## uncovered Si(100)-p(2×2) with buckled surface dimers, reaction AlMe2(OiPr) → AlMe(OiPr)* + Me* (dissociative adsorption), 1.18 nm² cell
r2SCAN+rVV10 results
length of the newly formed Al-Si bond in the product: 2.38 Å
length of the newly formed C-Si bond in the product: 1.89 Å